Compound & Symmetry & Functional & Formation enthalpy [eV/atom] \\
\hline
AgMo(PO4)F2 & P21/c & r²SCAN+rVV10 & -2.1 \\